DFT results

NiTi4Zn in #123
functional: r²SCAN
c-axis resistivity scaling figure of merit (ρ0λ): 25.82 10⁻¹⁶ Ω m²

As4Mg3Mo in #31
functional: HSE06
calculated energy gap: 0.97 eV

O6Pd2RaSr in #156
functional: LDA
calculated energy gap: 1.37 eV

CaO4Zn3 in #38
functional: rigid-ion Morse (force field)
remark: without LO-TO splitting
top zone-centre optical mode: 714 1/cm

AgI2K2ORb in #107
functional: r²SCAN+D3(BJ)
softest optical mode frequency at q = 0 (negative if unstable): 20.23 1/cm
average high-frequency dielectric constant: 3.216
polarization-averaged long-wavelength refractive index: 1.793
birefringence Δn (ne − no): 0.095

Ba3O6Se in #148
functional: MACE-MPA-0+D3(BJ) (machine-learned potential)
GH: 22.46 GPa
VRH Young's modulus: 62.44 GPa
elastic constant C11: 129.6 GPa
elastic constant C12: 75.36 GPa
elastic constant C13: 77.50 GPa
elastic constant C33: 131.8 GPa

AgBaBiSr in #216
functional: r²SCAN
Poisson's ratio from the Hill-averaged bulk and shear moduli: 0.255
aggregate compressional wave velocity VP: 2.962 km s⁻¹
transverse acoustic velocity vT in polycrystalline form: 1.699 km s⁻¹
Debye temperature (elastic): 172.0 K

AuCa2P in #225
functional: LDA
volume per atom: 21.1 A^3/atom

Ca3TaN3 in Cmcm
functional: r²SCAN
remark: doubtful
hole effective mass mh* harmonically averaged over directions: 0.533 m₀

Hg2InRbSe4 in #23
functional: LDA
remark: doubtful
hole effective mass mh* harmonically averaged over directions: 3.037 m₀

Au4Hg2La5Y in #107
functional: r²SCAN
density ρ: 10.07 g/cm3
average distance from each atom to its closest neighbor: 3.217 angstrom
unit cell dimension a: 5.351 angstrom
lattice constant c: 22.72 angstrom
mean bond length between the Hg site and its 14 nearest neighbours: 3.521 angstrom

Bi2Ge2O7 in C2/m, at 12 GPa
functional: HSE06
volume per atom: 12.2 A^3/atom